1. CdPuCl6 (C2/m): r2SCAN+rVV10 nearest neighbours (Pu–Cl) 2.58 Å, nearest neighbours (Cd–Cl) 2.61 Å
2. Zr₃Pd₄Bi₄ (Pm): HSE06 calculated band gap with spin-orbit coupling 0.00 eV
3. Li₂UNbO₆ (P2₁/c): r2SCAN+U electron mass (at 14° from the normal to the ab plane) 1.3 m_e, electron mass (along b) 1.4 m_e, electron mass (at 14° from a) 2.1 m_e
4. Ca2AgZnN (P21/m): r2SCAN unscreened plasma energy of free electrons 3.33 eV, least unscreened plasma energy over polarisations 1.79 eV, lowest plasmon 9.50 eV, sunlight absorbed by an opaque piece 50 %, daylight through a 10 nm film 44 %, width of hyperbolic range 0.38 eV
5. RbK₅Bi₂ (P3m1): r2SCAN+rVV10 nearest neighbours (K–Bi) 3.55 Å, nearest neighbours (Rb–K) 3.67 Å, nearest neighbours (K–K) 3.68 Å
6. In₂SeS (R3m): r2SCAN+rVV10 volume 24.8 Å³ per atom
7. HoCu2Ge2 (I4/mmm): r2SCAN states at the Fermi level per eV per atom of its element (Ho 5d) 0.36, states at the Fermi level per eV per atom of its element (Cu 3d) 0.077, states at the Fermi level per eV per atom of its element (Ge 4s) 0.016, states at the Fermi level per eV per atom of its element (Ge 4p) 0.20
8. Mn₂AlO₆ (P3̄1m): r2SCAN+U permittivity at 633 nm (ε1) 5.1, permittivity at 633 nm (ε2) 1.3
9. TlAcI (R3̄m): r2SCAN shifted to the HSE06 gap+SOC refractive index at 589 nm (across c) 3.59, refractive index at 589 nm (along c) 3.60
10. BaAl₂Si₂O₈ (P3̄): GW (G₀W₀@r2SCAN) calculated least direct gap 8.47 eV, quasiparticle weight at valence top 0.81, quasiparticle weight at conduction bottom 0.88, calculated band gap with spin-orbit coupling 8.27 eV, calculated least direct gap with spin-orbit coupling 8.46 eV
11. NdCoSi (P4/nmm): r2SCAN (remark: With all its spins parallel, the crystal lies 10 meV per spin above this order in r2SCAN, which is far less than in the model. So its spins don't follow the model, and none of these values can be relied on) mean spins with what they induce (Co) 0.52 μB
12. Ag2MoO4 (Fd-3m): r2SCAN distance to the next valence band 0.00 eV
13. SmIr₄B₄ (P4₂/n): r2SCAN states at the Fermi level per eV per atom of its element (Sm 5d) 0.28, states at the Fermi level per eV per atom of its element (Ir 5d) 0.35, states at the Fermi level per eV per atom of its element (B 2p) 0.093
14. Co₃Ni₄Ir₂ (C2/m): r2SCAN net magnetic moment 1.20 μB per atom
15. NbFeRh6 (P4/mmm): r2SCAN states at the Fermi level per eV per atom of its element (Nb 4d) 0.34, states at the Fermi level per eV per atom of its element (Fe 3d) 0.39, states at the Fermi level per eV per atom of its element (Rh 4d) 0.61
16. Pb₂CdSnCl₈ (P2/m): r2SCAN+rVV10 mean Bader charge (Pb) 1.35 e, mean Bader charge (Cd) 1.25 e, mean Bader charge (Sn) 1.37 e, mean Bader charge (Cl) -0.67 e
17. Ni₂BeSi₂ (P3̄m1): r2SCAN plasma frequency 5.27 eV, rms Fermi velocity 7.46 ×10⁵ m/s, resistivity times mean free path 13.5 ×10⁻¹⁶ Ω m², lowest plasma frequency 5.21 eV, highest plasma frequency 5.38 eV, resistivity times mean free path along best axis 12.6 ×10⁻¹⁶ Ω m²
18. FeGeSbO₆ (P4₂nm): r2SCAN+U bulk over shear modulus 1.89, longitudinal sound speed 7.90 km/s, transverse sound speed 4.40 km/s, mean sound speed 4.90 km/s, Debye temperature 667 K, minimum lattice thermal conductivity 1.9 W/(m K)
19. ZnSc₆S₅ (C2/m): r2SCAN width of hyperbolic range 0.00 eV, mean interband ε2 from 800 to 2500 nm 26
20. Ni₂VO₃(PO₄) (Cm): r2SCAN+U energy above hull 20 meV/atom, density 4.24 g/cm³
21. RbYSiO₄ (P2₁/m): r2SCAN+SOC valence spin splitting 0.00 meV, valence spin splitting coefficient α 0.00 eV Å, conduction spin splitting 0.00 meV, conduction spin splitting coefficient α 0.00 eV Å
22. Pd₆Ga₂As (P6̄2m): r2SCAN volume 15.1 Å³ per atom
23. Zr₆GaBi₂ (P6̄2m): r2SCAN shear modulus 54.0 GPa, Young's modulus 139 GPa, Poisson ratio 0.28, density 8.36 g/cm³, hydrostatic bulk modulus 106 GPa, universal anisotropy index 0.18
24. LaSiAs₃ (Pbca): r2SCAN electrons per atom (filled shells, La 5d) 2.0, electrons per atom (filled shells, La 4f) 0.2, band centre from the Fermi level (filled shells, La 4f) -1.22 eV, electrons per atom (filled shells, Si 3p) 2.5, electrons per atom (filled shells, As 4s) 1.6, band centre from the Fermi level (filled shells, As 4s) -10.26 eV